Relaxed structures from a DFT study of these cases:
- (ethylcyclopentadienyl)(pyrrolyl)ruthenium adsorbed on a full inhibitor layer of acetic acid (bound by AcOH → C2H3O2* + ½ H2; 5.6 per nm²) on bare TiN(100)
- the reaction Ru(EtCp)(NC4H4) → C11H12NRu* + H* (by C-H scission, on the surface's metal atoms; Ru(EtCp)(NC4H4) = (ethylcyclopentadienyl)(pyrrolyl)ruthenium) at a full inhibitor layer of acetic acid (bound by AcOH → C2H3O2* + ½ H2; 5.6 per nm²) on bare TiN(100)
- the reaction [C2H3O2]* + Ru(EtCp)(NC4H4) → EtCp* + [C2H3O2]Ru(NC4H4)* (Ru(EtCp)(NC4H4) = (ethylcyclopentadienyl)(pyrrolyl)ruthenium) at a full inhibitor layer of acetic acid (bound by AcOH → C2H3O2* + ½ H2; 5.6 per nm²) on bare TiN(100)
- the reaction Ru(EtCp)(NC4H4) → Ru(EtCp)* + NC4H4* (Ru(EtCp)(NC4H4) = (ethylcyclopentadienyl)(pyrrolyl)ruthenium) at a full inhibitor layer of acetic acid (bound by AcOH → C2H3O2* + ½ H2; 5.6 per nm²) on bare TiN(100)
- (ethylcyclopentadienyl)(pyrrolyl)ruthenium adsorbed on a full inhibitor layer of acetic acid (bound by AcOH → C2H3O2* + ½ H2; 5.6 per nm²), less one molecule per cell, on bare TiN(100)
- the reaction Ru(EtCp)(NC4H4) → C11H12NRu* + H* (by C-H scission, on the surface's metal atoms; Ru(EtCp)(NC4H4) = (ethylcyclopentadienyl)(pyrrolyl)ruthenium) at a full inhibitor layer of acetic acid (bound by AcOH → C2H3O2* + ½ H2; 5.6 per nm²), less one molecule per cell, on bare TiN(100)

They can include metastable forms and reference structures, such as a clean host or a free molecule. Learned potentials proposed many of the starting structures, and made any amorphous part.

A slab (C29H40N81O18RuTi80), relaxed in r2SCAN+rVV10 with the first 80 atoms held:
249
Lattice="13.3585 0 0 0 13.3585 0 0 0 27.5" pbc="T T F"
N 0 0 6
N 6.679 0 6
Ti 4.676 0.668 6
Ti 11.355 0.668 6
N 2.672 1.336 6
N 9.351 1.336 6
Ti 0.668 2.004 6
Ti 7.347 2.004 6
N 5.343 2.672 6
N 12.023 2.672 6
Ti 3.34 3.34 6
Ti 10.019 3.34 6
N 1.336 4.008 6
N 8.015 4.008 6
Ti 6.011 4.676 6
Ti 12.691 4.676 6
N 4.008 5.343 6
N 10.687 5.343 6
Ti 2.004 6.011 6
Ti 8.683 6.011 6
N 0 6.679 6
N 6.679 6.679 6
Ti 4.676 7.347 6
Ti 11.355 7.347 6
N 2.672 8.015 6
N 9.351 8.015 6
Ti 0.668 8.683 6
Ti 7.347 8.683 6
N 5.343 9.351 6
N 12.023 9.351 6
Ti 3.34 10.019 6
Ti 10.019 10.019 6
N 1.336 10.687 6
N 8.015 10.687 6
Ti 6.011 11.355 6
Ti 12.691 11.355 6
N 4.008 12.023 6
N 10.687 12.023 6
Ti 2.004 12.691 6
Ti 8.683 12.691 6
Ti 0 0 8.112
Ti 6.679 0 8.112
N 4.676 0.668 8.112
N 11.355 0.668 8.112
Ti 2.672 1.336 8.112
Ti 9.351 1.336 8.112
N 0.668 2.004 8.112
N 7.347 2.004 8.112
Ti 5.343 2.672 8.112
Ti 12.023 2.672 8.112
N 3.34 3.34 8.112
N 10.019 3.34 8.112
Ti 1.336 4.008 8.112
Ti 8.015 4.008 8.112
N 6.011 4.676 8.112
N 12.691 4.676 8.112
Ti 4.008 5.343 8.112
Ti 10.687 5.343 8.112
N 2.004 6.011 8.112
N 8.683 6.011 8.112
Ti 0 6.679 8.112
Ti 6.679 6.679 8.112
N 4.676 7.347 8.112
N 11.355 7.347 8.112
Ti 2.672 8.015 8.112
Ti 9.351 8.015 8.112
N 0.668 8.683 8.112
N 7.347 8.683 8.112
Ti 5.343 9.351 8.112
Ti 12.023 9.351 8.112
N 3.34 10.019 8.112
N 10.019 10.019 8.112
Ti 1.336 10.687 8.112
Ti 8.015 10.687 8.112
N 6.011 11.355 8.112
N 12.691 11.355 8.112
Ti 4.008 12.023 8.112
Ti 10.687 12.023 8.112
N 2.004 12.691 8.112
N 8.683 12.691 8.112
Ti 4.674 0.671 10.225
Ti 11.352 0.662 10.241
Ti 0.668 2.02 10.228
Ti 7.346 1.996 10.224
N 5.347 2.671 10.249
Ti 3.346 3.343 10.222
Ti 10.027 3.349 10.234
N 8.017 4 10.25
Ti 6.014 4.676 10.208
Ti 12.688 4.672 10.246
N 4.009 5.349 10.249
Ti 2.001 6.012 10.221
Ti 8.681 6.001 10.22
N 6.676 6.68 10.25
Ti 11.363 7.343 10.222
Ti 4.667 7.359 10.222
Ti 0.675 8.695 10.225
Ti 7.347 8.68 10.221
N 12.023 9.348 10.247
Ti 3.338 10.027 10.234
Ti 10.014 10.011 10.217
Ti 12.687 11.348 10.231
Ti 6.006 11.356 10.219
Ti 2.01 12.694 10.238
Ti 8.681 12.671 10.244
N 0 0.003 10.255
N 2.671 1.341 10.259
N 9.353 1.33 10.253
N 12.021 2.672 10.26
N 1.338 4.012 10.253
N 10.689 5.345 10.257
N 0.003 6.68 10.257
N 2.669 8.021 10.258
N 9.351 8.005 10.252
N 5.342 9.353 10.257
N 1.337 10.696 10.259
N 8.011 10.681 10.253
N 4.006 12.027 10.256
N 10.684 12.015 10.264
N 6.681 13.356 10.259
N 6.013 4.675 12.237
Ti 13.34 0.01 12.27
N 4.666 0.703 12.285
N 11.346 0.655 12.34
Ti 9.373 1.316 12.269
N 0.662 2.007 12.284
N 7.364 1.973 12.299
N 10.008 3.345 12.328
N 3.377 3.362 12.282
Ti 4.017 5.35 12.348
N 2.022 5.995 12.279
N 8.653 5.991 12.29
N 4.66 7.378 12.285
N 11.379 7.354 12.285
N 7.353 8.646 12.286
N 0.659 8.708 12.285
Ti 12.041 9.342 12.347
N 3.35 10.024 12.344
N 9.989 9.979 12.265
N 6.009 11.354 12.25
N 12.697 11.368 12.305
N 2.004 12.719 12.349
Ti 2.673 1.357 12.372
Ti 5.362 2.678 12.352
Ti 12.014 2.686 12.353
Ti 1.344 4.004 12.361
Ti 8.014 3.992 12.352
N 12.698 4.684 12.368
Ti 10.684 5.352 12.373
Ti 0.008 6.669 12.371
Ti 6.675 6.668 12.352
Ti 2.659 8.032 12.371
Ti 9.346 7.998 12.358
Ti 5.342 9.356 12.367
Ti 1.335 10.719 12.391
Ti 8.003 10.672 12.363
Ti 4.003 12.036 12.363
Ti 10.676 11.98 12.377
N 8.68 12.678 12.382
Ti 6.68 13.349 12.371
O 2.643 1.759 14.408
O 5.678 2.848 14.4
O 1.639 3.769 14.385
O 7.691 3.845 14.378
O 4.308 5.564 14.374
O 10.49 5.689 14.382
O 6.318 6.57 14.384
O 0.321 6.836 14.372
O 9.453 7.683 14.388
O 2.335 7.836 14.401
O 5.684 9.502 14.398
O 11.863 9.521 14.374
O 7.712 10.474 14.378
O 1.417 10.724 14.403
O 10.694 11.434 14.384
O 4.267 12.252 14.386
O 6.286 13.237 14.392
H 0.317 1.414 14.698
C 2.323 2.864 14.942
C 11.984 2.853 14.91
H 12.456 3.827 14.876
C 5.235 6.217 14.935
C 12.649 1.601 14.991
C 6.694 3.336 14.968
C 9.922 6.657 14.963
C 1.319 7.341 14.964
C 6.724 9.946 14.964
C 11.206 10.43 14.956
C 5.227 12.846 14.957
H 11.762 12.925 15.087
C 10.61 2.618 15.198
H 9.853 3.388 15.237
H 8.973 13.049 15.202
C 11.677 0.612 15.33
C 10.406 1.262 15.442
C 1.304 11.464 15.412
O 0.623 12.533 15.394
H 8.282 1.263 15.529
C 9.111 0.601 15.793
H 3.883 3.427 16.204
C 2.836 3.136 16.322
H 4.522 7.635 16.279
C 9.754 6.545 16.45
C 5.003 6.656 16.351
H 2.814 10.348 16.401
C 11.036 10.338 16.444
C 5.068 13.114 16.426
H 4.237 0.456 16.537
C 6.726 3.346 16.473
C 1.255 7.341 16.464
C 6.82 9.826 16.459
H 8.866 5.931 16.627
H 7.434 8.948 16.675
H 9.976 10.435 16.685
C 1.987 11.005 16.667
H 5.975 0.179 16.849
H 7.752 3.263 16.83
H 2.288 3.954 16.784
H 6.327 4.303 16.821
H 1.124 6.314 16.81
H 0.368 7.9 16.769
H 11.432 9.399 16.824
Ru 13.204 0.407 16.927
H 2.791 2.236 16.931
H 6.109 2.548 16.88
H 4.326 5.977 16.868
H 10.607 6.032 16.891
H 5.942 6.774 16.89
H 9.601 7.523 16.902
H 2.146 7.78 16.905
H 5.84 9.689 16.91
H 7.324 10.7 16.872
H 11.558 11.183 16.906
H 4.797 12.194 16.945
H 2.324 11.86 17.248
C 9.02 0.231 17.275
H 1.269 10.446 17.274
H 9.778 12.843 17.517
H 8.042 13.165 17.519
H 9.197 1.1 17.913
H 0.638 2.838 18.115
C 0.332 1.831 18.351
N 12.345 1.536 18.502
C 1.171 0.694 18.632
H 2.25 0.667 18.634
C 12.315 0.174 18.779
C 0.282 12.984 18.897
H 11.376 13.033 18.964
H 0.535 11.965 19.144
